According to r2SCAN meta-GGA, tetragonal In6As5Sb (P-4m2, tetragonal) (remark: without LO-TO splitting) has an ω_max(Γ) of 223 cm-1. At the r2SCAN meta-GGA level, triclinic Sn2Ge4Si3C3 (P1, triclinic) shows a computed band gap of 0.00 eV.